Simulation summary

single Ni adatom at a square-microfacet (A-type) step on the Au(111) surface by transition-state theory on PBEsol with r2SCAN+rVV10's prefactor (remark: the same calculation in r2SCAN+rVV10 missed its lab check on barriers) => hop frequency per pathway along the bottom of the step at 25 °C 0.62 s⁻¹, hop frequency per pathway along the bottom of the step at 100 °C 240 s⁻¹, hop frequency per pathway along the bottom of the step at 250 °C 220000 s⁻¹, hop frequency per pathway along the bottom of the step at 400 °C 9.5e+06 s⁻¹
the reaction SiClI2* → SiClI* + I* on Ni/Si-terminated NiSi(010) (axes b < a < c) by optB88-vdW//rev-vdW-DF2 (remark: not checked against measurements) => ΔE_rxn (species adsorbed separately) -0.83 eV
tantalum (Ta) in Im-3m, no. 229, randomly distributed substitutional Ti on Ta sites, 6.0 per 100 lattice sites by LDA on PBEsol geometries => DOS at EF 1.3 states/(eV atom)
W diffusion along the Σ11 symmetric tilt grain boundary of fcc Rh with boundary plane (113) and tilt axis [1-10] by RPBE (remark: the same calculation in r2SCAN missed its lab check) => Em of the substitutional W–Rh vacancy pair along [1-10] 1.09 eV, Em of the substitutional W–Rh vacancy pair along [33-2] 2.01 eV